Task: estimate the DFT-r2SCAN result for a pair of substitutional Rh and F atoms on the Cu sublattice of Cu (copper) in Fm3̄m, cubic (108-site supercell, pair separation 4.33 Å, ideal site separation 4.37 Å, 1 common host neighbor) (remark: this method missed its lab check on indium's pairs in Cu and Ag).
Answer: binding energy (positive if they attract) 0.017 eV